compound; functional; remark; result
Si₀.₅Ge₀.₅/amorphous Ti₀.₃₃(Si,Ge)0.67 interface (sample 2) with As in place of Si at site 1 of layer 1 (neighboring atoms: 2 Ge and 2 Si); r2SCAN (VASP, unrelaxed, k points: 4); -; "impurity segregation energy from the bulk -0.91 eV; electron SBH shift -0.300 eV"
O2 on Re(0001), with oxygen at 1/4 ML; the mean of r2SCAN and BEEF-vdW; -; "O₂ dissociation barrier 0.00 eV; dissociative chemisorption energy ΔE_diss of O₂ -6.50 eV; surface work function (WF) before interaction with the incident O₂ 5.23 eV"
O-to-O hopping of sodium across Si⁴⁺ in glassy SiO₂ (model A, around site 90, ∠SiOSi = 141° and 158°); HSE06 (VASP, on relaxed structures, hybrid on mesh: True); -; Em 0.95 eV
a-Ti₀.₅₀Si₀.₅₀/Si interface model 26 with B_Si in plane 5 (site 1, 4 Si in the first shell); r2SCAN (VASP, relaxed); -; "impurity segregation energy from the bulk -0.63 eV; electron SBH shift 0.825 eV; volume increase due to the dopant -12.1 Å3"
(310) symmetrical tilt boundary (Σ = 5) in copper; LDA (SIESTA, on a learned potential's structure, basis: double-ζ polarised, reach ang: 10, transmission mesh ang: 130); -; RA 0.149 fΩ m²
oxygen adlayer on a Co(0001) slab at -3% strain with the second metal layer replaced by Ni; the mean of r2SCAN and BEEF-vdW; -; "adsorption energy of oxygen at a coverage of 1/4 ML -2.51 eV; oxygen adsorption energy for the coverage step from 1/4 to 1/2 ML -1.41 eV; E_ads(O) from 1/2 to 1 ML -0.52 eV; ΔE for exchanging the top two layers in the presence of oxygen 0.14 eV atom⁻¹"
Si hopping along Si⁴⁺-O-Si⁴⁺ in amorphous SiO2, model A (across 28: Si-O-Si 140°); HSE06; -; formation energy referenced to the atom in crystalline Si 4.69 eV
(101̄2) GB in ruthenium decorated with C in void 1 and missing its loosely packed Ru atom; r2SCAN (CP2K, on a learned potential's structure, mesh ang: 28, transmission mesh ang: 130); -; RA 1.076 fΩ m²
a-Ti₀.₅₀Si₀.₅₀/Si interface model 7 with As_Si in plane 4 (site 3, 4 Si in the first shell); HSE06 with spin–orbit coupling; -; "impurity segregation energy from the bulk -0.44 eV; electron SBH shift -0.660 eV"
oxygen on Y(0001); the mean of r2SCAN and BEEF-vdW; may be unconverged; work function change at 1/4 ML 0.17 eV
O on W(110) exposed to 16.9 L O₂ at 300 K; r2SCAN (VASP); -; "incremental adsorption energy per atom for the last O atoms -4.25 eV; average oxygen chemisorption energy -4.24 eV"
oxygen on Pt(111) at +5% strain; BEEF-vdW (VASP, free layers: 2, k points: 12, layers: 4); -; "adsorption energy of oxygen at a coverage of 1/4 ML -1.32 eV; work function change at 1/4 ML 0.17 eV"
O on Rh(111) exposed to 100 L O₂ at 600 K; r2SCAN (VASP); -; "incremental adsorption energy per atom for the last O atoms -1.55 eV; average oxygen chemisorption energy -1.83 eV"
oxygen adsorbed on a single atomic layer of platinum on iridium (111) after a dose of 1000 langmuir of O₂ at 450 kelvin; kinetic Monte Carlo on r2SCAN (VASP); -; Θ(O) 0.00 ML
oxygen on Mo(110), after 10 L of O2 at 300 K; kinetic Monte Carlo on the mean of r2SCAN and BEEF-vdW; -; Θ(O) 0.65 ML
Li jump along Si(0)-Si(2+)-O in model A of the SiO₂/Si(001) interface (entry 10, Si-Si bond length 2.37 Å, Si-O-Si bond angle 138°) at an applied strain of +6.0%; r2SCAN (VASP, relaxed, cutoff ev: 600, force limit: 0.04, mesh: 3, smearing ev: 0.05); -; reaction energy ΔE for the diffusion step -0.570 eV
Cu Σ5(310) GB with two C interstitials (sites 1 and 3) and substitutional O (compressed site); r²SCAN; -; "excess volume Vex 1.32 Å; RA 1.235 fΩ m²"
Σ5(310) boundary in Ir with C segregated interstitially at both position 1 and position 2; LDA (CP2K, on a learned potential's structure); -; RA 1.087 fΩ m²
O hopping along Si⁰-Si²⁺-O at a Si(001)/SiO2 interface, model B (entry 20: Si-Si 2.36 Å, Si-O-Si 142°); HSE06 (VASP, on relaxed structures, arrangements: 3); -; formation energy referenced to the atom in crystalline Si -1.18 eV
O/Ir(111) (ε = +6.5%); HSE06 (our DFT code, free layers: 2, k points: 16, layers: 4); -; "adsorption energy of oxygen at a coverage of 1/4 ML -2.57 eV; work function change at 1/4 ML 0.14 eV"
wide sample 4 of the Si/amorphous Ti₀.₅₀Si₀.₅₀ junction with Si replaced by S at site 1 of the film (coordination shell of 2 Ti and 4 Si); r2SCAN (our DFT code, on VASP's structure, force limit: 0.015, k points: 3); -; "impurity segregation energy from the bulk -3.17 eV; electron SBH shift 0.083 eV"
Mo Σ13(510) GB with S substituted for Mo at the open site; r2SCAN (our DFT code, on a learned potential's structure, mesh ang: 32); -; segregation energy per point defect -0.93 eV
Σ13(510) Mo grain boundary with N at interstitial site 1; r²SCAN; -; "segregation energy per point defect -1.69 eV; grain boundary energy 0.88 J/m2; excess volume Vex 0.304 Å"
S-doped Cu Σ11(113) GB (tight substitutional site); r2SCAN (VASP, on a learned potential's structure, cutoff ev: 450, mesh ang: 32); -; segregation energy per point defect -0.24 eV